Computed values

Fe2Co3Pt in Cmmm, No. 65, -1% strain applied along the [001] axis | MACE-MPA-0 (machine-learned potential) | cell volume per atom: 12 Å^3/atom
Cu3Mg2CdSb4 in P-42m, No. 111, pressure: 4 GPa | DFT-PBE | D(E) averaged from about 0.2 eV below to about 0.2 eV above EF: 0.354 states/eV per atom
Zn4Te2SSe in Amm2, No. 38, pressure: 2 GPa | PBE+D4+SOC | hole effective mass mh* harmonically averaged over directions: 0.197 mₑ
KCaBi in P4/nmm, No. 129 | WC | calculated electronic band gap: 0.9 eV
ordered MoS1.5Te0.5 in P3m1, No. 156, -0.5% strain applied along the [11-20] axis | rev-vdW-DF2 | calculated electronic band gap: 0.2 eV
Heusler VFe2Al | SevenNet-0 (machine-learned potential) | cell volume per atom: 12 Å^3/atom
Pt7Sb in Fm-3m, No. 225 | DFT-PBEsol | volumetric mass density: 19.72 g/cm³ | nearest-neighbor distance averaged over all atoms: 2.808 angstrom | unit-cell parameter a: 7.942 angstrom | ⟨dNN⟩ (Sb site, 12-fold coordination): 2.808 angstrom
Ca2LiGe in F-43m | DFT-PBEsol | formation energy per atom: -0.2 eV/atom
In2GaSb2Bi in Imm2, -1.5% uniaxial strain along [001] | DFT-PBEsol | maximum distance from Ga to its first-shell neighbors: 2.749 angstrom | mean ε_trans: 0.555 %
VPtS2Se2, 2D sheet | DFT (LDA) | E_vac − EF: 5.7 eV
YBaCuFeO5 in P4mm, -1.5% biaxial strain in the (001) plane, other dimensions held | DFT-PBE | magnetization M: 0.5 μB/atom
TaSb in P63/mmc | DFT-PBE | D(E) averaged from about 0.2 eV below to about 0.2 eV above EF: 1.413 states/eV per atom
L12 Ni3Au | DFT-PBEsol | C12: 176.5 GPa | C44: 110.6 GPa | maximum local spin moment: 0.529 Bohr magnetons | ν (Hill average): 0.331 | aggregate compressional wave velocity VP: 4.956 km s⁻¹ | transverse elastic wave velocity in the polycrystal: 2.492 km s⁻¹
tantalum disilicide (TaSi2) in P6/mmm, No. 191 | DFT-PBE (remark: doubtful: it includes the strain energy of another functional's geometry) | total energy with respect to the Fddd structure: 462.1 meV atom⁻¹
ordered ZnS0.5Te0.5 in P3m1, No. 156, shear strain of +2.25% between the [1-100] and [11-20] directions | PET-OMAD-S (machine-learned potential) | energy relative to the unstrained structure: 0.978 meV atom⁻¹ | shear stress component: 0.590 GPa
TiTaAl2 in C2/m, No. 12, +0.75% strain applied along the [010] axis | MACE-MPA-0 (machine-learned potential) | cell volume per atom: 16 Å^3/atom